First-principles data

single aluminum adatom at the B-type step edge, with its triangular microfacet, on gold (111); r²SCAN+rVV10 (remark: the adatom is metastable, as it's lower once it enters or rearranges the surface); minimum Au distance at the step's foot: 2.50 Å; Bader charge at the foot of the step: 1.62 e; Hirshfeld spin moment, absolute value, at the step's foot: 0.00 Bohr magnetons